Simulation summary

GGA-PBEsol gives Au_{Pd} (site 2 of 7) in orthorhombic Pd13Pt3 (space group Amm2, No. 38) (1 in 26) a substitution energy of -0.03 eV. GGA-PBEsol predicts that cubic Y6CaSe8 (space group Fm-3m, No. 225) has a Poisson's ratio (Hill average) of 0.254.